Computed values

With DFT-PBEsol, we obtain for Zr5Sb4 in P63/mcm a mass per unit volume of 8.09 g/cm3 and a DOS at the Fermi level of 0.69 per eV per atom.

With r2SCAN+rVV10, we obtain for Rb2NaAu3Bi2 in R-3m a mass per unit volume of 8.27 g/cm3 and an E_coh of 2.77 eV per atom.

With r2SCAN+rVV10, we obtain for VOBr2 (vanadium(IV) oxybromide) in Imm2 a mass per unit volume of 4.45 g/cm3, a decomposition energy ΔEd (compound minus competing phases) of -38 meV atom⁻¹ and an E_coh of 4.33 eV per atom.

With DFT-r2SCAN, we obtain for NiRh in P-6m2 a mass per unit volume of 10.73 g/cm3, an E_coh of 5.00 eV per atom and a DOS at the Fermi level of 1.156 per eV per atom.

With DFT-PBE, we obtain for Ta3Si in I-4 (no spin) a mass per unit volume of 13.91 g/cm3, an E_coh of 7.66 eV per atom and a DOS at the Fermi level of 0.61 per eV per atom. In the lab, Ta3Si (PTi3 type, P42/n) shows a density of 14.11 g/cm³.

Calculations on U3Si2C2 in I4/mmm with DFT-r2SCAN yield a mass per unit volume of 11.15 g/cm3, a decomposition energy ΔEd (compound minus competing phases) of -55 meV atom⁻¹, an E_coh of 6.23 eV per atom and a DOS at the Fermi level of 1.11 per eV per atom.

With r2SCAN+rVV10, we obtain for UNBr (uranium nitride bromide) in Cmme a mass per unit volume of 8.81 g/cm3, a decomposition energy ΔEd (compound minus competing phases) of -114 meV atom⁻¹, an E_coh of 5.93 eV per atom and a DOS at the Fermi level of 0.58 per eV per atom.

Calculations on ICl (iodine(I) chloride) in P21/c with r2SCAN+D4 yield a mass per unit volume of 3.86 g/cm3 and a decomposition energy ΔEd (compound minus competing phases) of -15 meV atom⁻¹. Measurements on it find a density of 3.85 g/cm³ (298 K).

With DFT-PBE, we obtain for Be2(H2PO2)3(OH) in C2 a mass per unit volume of 1.26 g/cm3 and an E_coh of 4.30 eV per atom.

Calculations on CuSnF6 in P-1 with DFT-PBE yield a mass per unit volume of 4.19 g/cm3, a decomposition energy ΔEd (compound minus competing phases) of -44 meV atom⁻¹ and an E_coh of 3.79 eV per atom.

With DFT-PBE, we obtain for Ta2Nb3B6 in Cmmm a mass per unit volume of 9.84 g/cm3, a decomposition energy ΔEd (compound minus competing phases) of 1 meV atom⁻¹, an E_coh of 7.60 eV per atom and a DOS at the Fermi level of 0.26 per eV per atom.

With DFT-r2SCAN, we obtain for Sr2Pt13Au4 in C2/m a mass per unit volume of 17.06 g/cm3, a decomposition energy ΔEd (compound minus competing phases) of 38 meV atom⁻¹, an E_coh of 5.14 eV per atom and a DOS at the Fermi level of 0.62 per eV per atom.

With DFT-r2SCAN, we obtain for EuAgAs in P63/mmc a mass per unit volume of 7.83 g/cm3, a decomposition energy ΔEd (compound minus competing phases) of -11 meV atom⁻¹, an E_coh of 3.55 eV per atom and a DOS at the Fermi level of 0.10 per eV per atom. Experimentally, it has a density of 7.76 g/cm³ (Ni2In type, single crystal, X-ray density, X-ray diffraction).

With DFT-PBE, we obtain for Al2WO6 in P42/mnm a mass per unit volume of 6.22 g/cm3, a decomposition energy ΔEd (compound minus competing phases) of 51 meV atom⁻¹ and an E_coh of 6.36 eV per atom.

With DFT-r2SCAN, we obtain for Ce2CuSi3 in P6/mmm a mass per unit volume of 5.81 g/cm3, an E_coh of 5.06 eV per atom and a DOS at the Fermi level of 0.54 per eV per atom.

With DFT-r2SCAN, we obtain for YBeGa in P-6m2 (no spin) a mass per unit volume of 5.05 g/cm3, an E_coh of 4.07 eV per atom and a DOS at the Fermi level of 0.534 per eV per atom.

With r2SCAN+rVV10, we obtain for U3O7(OH)4 in P1 a mass per unit volume of 6.56 g/cm3, a decomposition energy ΔEd (compound minus competing phases) of 62 meV atom⁻¹ and an E_coh of 5.72 eV per atom.

With DFT-r2SCAN, we obtain for BaNi2S3 in Cmcm a mass per unit volume of 4.76 g/cm3, an E_coh of 4.43 eV per atom and a DOS at the Fermi level of 0.614 per eV per atom.

With DFT-r2SCAN, we obtain for BaCe2VN5 in Immm a mass per unit volume of 6.92 g/cm3, a decomposition energy ΔEd (compound minus competing phases) of 92 meV atom⁻¹ and an E_coh of 5.64 eV per atom.

Calculations on Li2Hg3O3 in Cm with DFT-r2SCAN yield a mass per unit volume of 8.33 g/cm3, a decomposition energy ΔEd (compound minus competing phases) of 38 meV atom⁻¹ and an E_coh of 2.62 eV per atom.

With DFT-r2SCAN, we obtain for KMnCl3 in Pnma a mass per unit volume of 2.72 g/cm3, a decomposition energy ΔEd (compound minus competing phases) of -16 meV atom⁻¹ and an E_coh of 3.50 eV per atom. In the lab, KMnCl3 (tetragonal perovskite) shows a density of 2.67 g/cm³ (flotation in toluene).

With r2SCAN+rVV10, we obtain for B1 yttrium(III) nitride a mass per unit volume of 5.87 g/cm3, a decomposition energy ΔEd (compound minus competing phases) of -345 meV atom⁻¹ and an E_coh of 6.61 eV per atom. In experiments on YN (Fm-3m), the density is 5.89 g/cm³ (X-ray density) and the cohesive energy is 1197 kJ/mol (heats of formation).

Calculations on SrMn2O4 in P-1 with r2SCAN+U+rVV10 yield a mass per unit volume of 4.50 g/cm3.

With DFT-r2SCAN, we obtain for SrZnAl2Si in I4mm a mass per unit volume of 3.90 g/cm3, an E_coh of 3.37 eV per atom and a DOS at the Fermi level of 0.27 per eV per atom.